LDA gives MnCo4Al2In in Pmmm a net moment of 0.58 μB/atom.
PBEsol gives SrMn2Sb2 in P-3m1 (remark: not the ground state) a net moment of 1.33 μB/atom.
r²SCAN gives Fe2IrZn in P4/mmm a net moment of 1.61 μB/atom.
r²SCAN gives Nb4Rh4BiSb3 in P-43m a net moment of 0.33 μB/atom.
r²SCAN gives MnPdNi10 in C2/m a net moment of 0.95 μB/atom.
HSE12 predicts that A15 Fe in Pm-3n has a net moment of 3.01 μB/atom. Experiment gives Fe (phase not stated) a saturation moment per atom of 2.22 μB (bulk crystalline).
r²SCAN predicts that FePtNi2 in F222 has a net moment of 1.25 μB/atom.
HISS gives MnCr2Se4 in P-1 (-1% biaxial strain in the (001) plane) (remark: doubtful) a net moment of 0.00 μB/atom.
HSE06 gives CoCu2 in P-3m1 a net moment of 0.70 μB/atom.
SOGGA gives AuCrO2 in Cmcm a net moment of 0.00 μB/atom.
r²SCAN predicts that CoIrF6 in R-3 (at 3 GPa) has a net moment of 0.50 μB/atom.
rev-vdW-DF2 predicts that TiFe2Co2Au in Imm2 (remark: doubtful) has a net moment of 1.06 μB/atom.
rVV10+SOC gives VSe2 in R-3m a net moment of 0.25 μB/atom.
BEEF-vdW gives YMn2Pb2 in I4/mmm (remark: not the ground state) a net moment of 1.51 μB/atom.
HSE06 gives EuCu2Sn2 in C2/m (on the lattice of CaCu2Sn2) a net moment of 1.41 μB/atom.
PBEsol predicts that B2 MnPd in Pm-3m (+1.2% biaxial strain in the (001) plane) (remark: not the ground state) has a net moment of 2.20 μB/atom.
PBEsol predicts that V4SnN2Se in P-6m2 has a net moment of 0.07 μB/atom.
HSE06 predicts that hexagonal Gd2O3 (-3.6% biaxial strain in the (10-10) plane, other dimensions held) has a net moment of 2.80 μB/atom.
mTASK gives RbVCl3 in P63/mmc (remark: not the ground state) a net moment of 0.60 μB/atom.
PBEsol+SOC gives CoInO4 in P21/c a net moment of 0.33 μB/atom.
HISS predicts that CoGa2Se4 in I-42m (+1.5% biaxial strain in the (001) plane, other dimensions held) has a net moment of 0.00 μB/atom.
OFR2 gives Mg2NiO3 in Immm (-1% uniaxial strain along [100]) a net moment of 0.00 μB/atom.
LDA predicts that Mn3Co4Zn in R-3m has a net moment of 1.40 μB/atom.
LDA gives L12 Pt3Ni in Pm-3m a net moment of 0.21 μB/atom.